Calculated properties

We ran PBE+D3(BJ) on 2H-WSe2 in No. 194 (+2.4% (0001) biaxial strain) and found that its energy relative to the unstrained cell is 15.46 meV/atom and its mean in-plane stress, positive in tension is 5.155 GPa.
We ran non-SCC DFTB (tight binding) on quartz (SiO2) in No. 154 (+1% biaxial strain parallel to (0001), zero out-of-plane strain) and found that its energy relative to the unstrained cell is 0.557 meV/atom and its mean in-plane stress, positive in tension is 0.724 GPa.
We ran PBEsol on an ultrathin sheet of HfSnS4 (+4.5% uniaxial strain along the shortest lattice vector) and found that its energy relative to the unstrained cell is 16.09 meV/atom and its uniaxial stress, positive in tension is 2.938 N/m.
When Pb5SnSe6 in No. 10 (+1.6% biaxial strain parallel to (010), zero out-of-plane strain) is calculated with GFN1-xTB (tight binding), the energy relative to the unstrained cell is 8.991 meV/atom and the mean in-plane stress, positive in tension is 3.439 GPa.
When ordered Sn0.2Si0.3Ge0.5 in No. 119 (+1.5% (100) biaxial strain) is calculated with PBEsol, the energy relative to the unstrained cell is 4.402 meV/atom and the mean in-plane stress, positive in tension is 1.931 GPa.
We ran r²SCAN on NaYAsBr in No. 123 (-3% (001) biaxial strain) and found that its energy relative to the unstrained cell is 25.33 meV/atom and its mean in-plane stress, positive in tension is -5.596 GPa.
When MgAg6Cl8 in No. 225 (-0.8% (110) biaxial strain) is calculated with PBEsol, the energy relative to the unstrained cell is 0.366 meV/atom and the mean in-plane stress, positive in tension is -0.333 GPa.
When rutile GeO2 in No. 136 (+1.6% biaxial strain parallel to (001), zero out-of-plane strain) is calculated with LDA, the energy relative to the unstrained cell is 6.672 meV/atom and the mean in-plane stress, positive in tension is 7.371 GPa.
We ran PBE on K3P in P63/mmc (+1.8% shear strain between [1-100] and [0001]) and found that its energy relative to the unstrained cell is 0.191 meV/atom and its shear stress is 0.094 GPa.
When Pb2SnI6 in No. 164 (-1.5% (0001) biaxial strain) is calculated with rVV10, the energy relative to the unstrained cell is 1.757 meV/atom and the mean in-plane stress, positive in tension is -0.445 GPa.
When In3NAs2 in No. 44 (+3% (001) biaxial strain) is calculated with PBEsol, the energy relative to the unstrained cell is 9.482 meV/atom and the mean in-plane stress, positive in tension is 2.189 GPa.
When Li4NbO4 in I4/m (+0.5% biaxial strain in the (001) plane) is calculated with PBEsol, the energy relative to the unstrained cell is 0.201 meV/atom and the mean in-plane stress, positive in tension is 0.701 GPa.
When ordered Si0.5Ge2.5N4 in No. 6 (+1.5% strain along [001], no Poisson relaxation) is calculated with PET-OMAD-S (machine-learned potential), the energy relative to the unstrained cell is 2.524 meV/atom and the uniaxial stress, positive in tension is 4.484 GPa.
When wurtzite CdO in P63mc (+2% biaxial strain in the (0001) plane, other dimensions held) is calculated with PBEsol, the energy relative to the unstrained cell is 9.063 meV/atom and the mean in-plane stress, positive in tension is 4.454 GPa.
When TaNbV2O10 in No. 75 (+1.6% [001] uniaxial strain) is calculated with SevenNet-0 (machine-learned potential), the energy relative to the unstrained cell is 0.887 meV/atom and the uniaxial stress, positive in tension is 1.224 GPa.
When Ti6IrAu in No. 200 (+3% [001] uniaxial strain) is calculated with PET-MAD-S 1.6 (machine-learned potential), the energy relative to the unstrained cell is 7.043 meV/atom and the uniaxial stress, positive in tension is 4.687 GPa.
We ran PBEsol+D3 on MgZnCl4 in C2/m (-1.6% biaxial strain in the (100) plane) and found that its energy relative to the unstrained cell is 3.318 meV/atom and its mean in-plane stress, positive in tension is -1.697 GPa.
When monoclinic HfO2 in No. 14 (+0.75% (001) biaxial strain) is calculated with PBEsol, the energy relative to the unstrained cell is 1.603 meV/atom and the mean in-plane stress, positive in tension is 3.234 GPa.
When HfSSe in No. 6 (-0.5% (001) biaxial strain) is calculated with MACE-MPA-0+D3(BJ) (machine-learned potential), the energy relative to the unstrained cell is 0.540 meV/atom and the mean in-plane stress, positive in tension is -0.778 GPa.
When Ge2Sb2Te5 in Cm (-1.5% uniaxial strain along [001]) is calculated with PBE, the energy relative to the unstrained cell is 1.370 meV/atom and the uniaxial stress, positive in tension is -0.920 GPa.
We ran PET-OMAD-S (machine-learned potential) on ordered Mg0.8Zn0.2O in No. 87 (+2% biaxial strain parallel to (001), zero out-of-plane strain) and found that its energy relative to the unstrained cell is 8.385 meV/atom and its mean in-plane stress, positive in tension is 6.611 GPa.
We ran PBEsol on an ultrathin sheet of HfPtS4 (under an in-plane biaxial strain of +1%) and found that its energy relative to the unstrained cell is 1.546 meV/atom and its mean in-plane stress, positive in tension is 0.817 N/m.
We ran PET-OMAD-S (machine-learned potential) on α-MoB (+1% (100) biaxial strain) and found that its energy relative to the unstrained cell is 3.233 meV/atom and its mean in-plane stress, positive in tension is 5.054 GPa.
When ordered Mg0.5Zn0.5O in No. 5 (-0.75% [010] uniaxial strain) is calculated with PBEsol, the energy relative to the unstrained cell is 0.118 meV/atom and the uniaxial stress, positive in tension is -0.382 GPa.